{"formula": "LiBaTl₄", "sg": "Cmcm", "xc": "r2SCAN meta-GGA", "calculated E_gap [eV]": 0.00}
{"formula": "Ca₂PtZn₃Ga₄", "sg": "P4̄m2", "xc": "r2SCAN meta-GGA", "3d-projected local density of states at the Fermi level per eV per calcium atom": 0.40, "5d-projected local density of states at the Fermi level per eV per platinum atom": 0.38, "3d-projected local density of states at the Fermi level per eV per zinc atom": 0.014, "4s-projected local density of states at the Fermi level per eV per gallium atom": 0.062, "4p-projected local density of states at the Fermi level per eV per gallium atom": 0.46}
{"formula": "HfS₂", "sg": "P6₃/mmc", "xc": "r²SCAN+rVV10", "m* of holes parallel to the (001) plane [m_e]": 1.2, "mh* (∥ c) [m_e]": 0.39}
{"formula": "Sc₂Ru₃Si₅", "sg": "Ibam", "xc": "r2SCAN meta-GGA", "real part of the dielectric function at 633 nm": 12, "ε″(633 nm)": 16}
{"formula": "Gd₂TeS₂", "sg": "P3̄m1", "xc": "r²SCAN+rVV10", "calculated E_gap [eV]": 1.86}
{"formula": "Ag₅SbSe₄", "sg": "Cmc2₁", "xc": "r²SCAN+SOC", "bandgap (r2SCAN, SOC included) [eV]": 0.45}
{"formula": "Tl₄YNp₃S₈", "sg": "R3̄m", "case": "237Np Mössbauer effect", "xc": "r²SCAN+rVV10", "δIS (Np, rel. to NpAl₂) [mm/s]": 20}
{"formula": "Mn₂Ni₉Pd", "sg": "P4/mmm", "xc": "r2SCAN meta-GGA", "logarithmic volume derivative of the magnetic moment": 0.47, "bulk modulus [GPa]": 194}
{"formula": "Fr₂MnV₂O₆Br₂", "sg": "Cmm2", "xc": "r²SCAN+U", "V-site Vzz [×10²¹ V/m²]": 3.72, "V quadrupolar asymmetry parameter ηQ": 0.93, "V quadrupolar coupling constant CQ (absolute value) [MHz]": 4.68, "frequency of the uppermost V NQR line [MHz]": 0.909}
{"formula": "Rh₂ZnGa", "sg": "Fm3̄m", "xc": "r2SCAN meta-GGA", "4d-projected local density of states at the Fermi level per eV per rhodium atom": 0.40, "3d-projected local density of states at the Fermi level per eV per zinc atom": 0.013, "4s-projected local density of states at the Fermi level per eV per gallium atom": 0.026, "4p-projected local density of states at the Fermi level per eV per gallium atom": 0.13}
{"formula": "ZrTiCu", "sg": "I4mm", "xc": "r2SCAN meta-GGA", "shortest Ti–Cu distance [angstrom]": 2.62, "shortest Zr–Cu distance [angstrom]": 2.93}
{"formula": "VNi₅In", "sg": "P4/mmm", "xc": "r2SCAN meta-GGA", "smallest nickel–nickel separation d_min [angstrom]": 2.44, "shortest V–Ni distance [angstrom]": 2.44, "shortest Ni–In distance [angstrom]": 2.64}
{"formula": "LiHgNpCl₆", "sg": "P312", "xc": "r²SCAN+rVV10", "electron effective mass mn* (density of states) [m_e]": 1.3, "effective density of states in the conduction band at 300 K [per cm³]": 3.6e+19, "energy of the next same-spin conduction band above the lowest conduction band [eV]": 0.04, "effective hole mass [m_e]": 11, "hole DOS effective mass [m_e]": 8.4, "valence-band effective DOS at 300 K [per cm³]": 6.1e+20}
{"formula": "Sr4SCl6", "sg": "P42/nmc", "xc": "r²SCAN+SOC", "magnitude of the valence-band spin splitting [meV]": 0.00, "spin-splitting parameter α of the valence band [eV Å]": 0.00, "SOC-induced conduction-band spin splitting [meV]": 0.00, "conduction-band spin-splitting coefficient α [eV Å]": 0.00}
{"formula": "CaY₂Co", "sg": "C2/m", "xc": "r2SCAN meta-GGA", "modulus of rigidity [GPa]": 18.5, "modulus of elasticity [GPa]": 47.0, "Poisson's ratio ν": 0.27, "ρ [g cm⁻³]": 3.95, "bulk modulus [GPa]": 33.2, "universal anisotropy factor AU": 0.29}
{"formula": "BaSr7Nb8O24", "sg": "Pm-3m", "xc": "r2SCAN meta-GGA", "real part of the dielectric function at 633 nm": -1.5, "ε″(633 nm)": 0.30}